First-principles data

- the second intermediate in the aqueous cleavage of the Sc-O bond of Sc(OH)2(H2O)-OSi(OH)3 (a cluster model of a silicate of Sc) by HF2⁻, 3 further explicit waters, etchant at 1 mol/L, a path on which the metal first binds the new group; at this point: with the bond whole and a new group other than water on the metal: ωB97M-V/SMD//B3LYP-D4 Sc-O Wiberg bond order (bond to the leaving group) 0.46, q_IAO(central Sc) 1.38 e, q_IAO(leaving O) -1.03 e
- TS2 for cleavage of the Sc–O bond of the Sc2O3 model cluster Sc(OH)F(H2O)-OSc(OH)2(H2O) by HCl in water, 3 further explicit waters, etchant at 1 mol/L, its parts already together, a path on which the metal first binds the new group; at this point: Sc-O breaks: ωB97M-V/SMD//B3LYP-D4 Sc-O Wiberg bond order (bond to the leaving group) 0.06, q_IAO(central Sc) 1.33 e, q_IAO(leaving O) -0.84 e